At the r²SCAN+SOC level, body-centered tetragonal indium metal (+1.5% biaxial strain in the (100) plane) (remark: doubtful) shows an energy relative to the unstrained cell of 2.930 meV/atom.
According to DFT-PBEsol, spinel ZnGa2O4 (space group Fd-3m) (+1.5% uniaxial strain along [110]) has an energy relative to the unstrained cell of 1.595 meV/atom and a uniaxial stress, positive in tension of 3.280 GPa.
According to DFT (r2SCAN), Cd4Zn3S6Se (space group R3m) (-1% biaxial strain in the (0001) plane) has an energy relative to the unstrained cell of 1.575 meV/atom and a mean in-plane stress, positive in tension of -1.100 GPa.
At the SevenNet-0 (machine-learned potential) level, orthorhombic MgRuO4 (space group Pnc2) (+1.6% biaxial strain in the (001) plane, other dimensions held) shows an energy relative to the unstrained cell of 3.927 meV/atom and a mean in-plane stress, positive in tension of 3.446 GPa.